Crystal  Symmetry  System  Method  Remark  Result
TaNb2MoC2  P3m1  B substituting for C (next to 6 Nb), 1 in 8  DFT-PBEsol  -  substitution energy 0.64 eV
SbGaTe3  #11  two-dimensional (2D) nanosheet, thickness of 2 layers  r2SCAN+D3(BJ)  -  calculated smallest direct gap 0.499 eV
NbMoSe2Te2  #8  two-dimensional (2D) nanosheet, thickness of 2 layers  DFT (LDA)  doubtful  work function 5.24 eV
FrICl2  #166  (11-20) facet, thickness t = 9.5 Å  DFT-r2SCAN  -  ionization potential 6.05 eV
InGa2TeSe2  Cm  -  r2SCAN+D3(BJ)  -  hole mass (harmonic mean over directions) 0.261 m_e
Zr-Ti-Nb-Ni compound Zr2Ti2Nb2Ni9  #1  -  DFT-r2SCAN  -  mean distance from Zr to its 12 nearest neighbours 2.735 Å
In2PSb  #1  Ge-on-Sb substitution (Ge_{Sb}) (site 2 of 2), 1 in every 9 substituted  rMS-RPBEl  doubtful: it includes the strain energy of another functional's geometry  substitution energy 0.84 eV
rubidium metaphosphate (RbPO3)  #14  (001) facet, thickness t = 12.0 Å  DFT-r2SCAN  -  ionization potential 6.45 eV
TaFeB4  P6/mmm  neutral B vacancy, 24-atom cell, from the pure elements  PET-OMat-S (machine-learned potential)  -  defect formation energy 0.13 eV
Sc-Hf-Ru-Co compound ScHfRuCo  #216  Rh-on-Co substitution (Rh_{Co}), 1 in every 8 substituted  DFT-PBEsol  -  density of states within about 0.4 eV of the Fermi level 0.456 states/eV per atom; spin polarisation near the Fermi level 8.38 %; net spin moment of the cell 1.046 μB; largest spin moment on one atom 0.234 μB
SrSnS2 (strontium tin sulfide)  #11  -  optB86b-vdW  -  hole mass (harmonic mean over directions) 0.193 m_e
In3GaAs4 (indium gallium arsenide)  #221  -  MS-B86bl  -  volume 22.2 Å³ per atom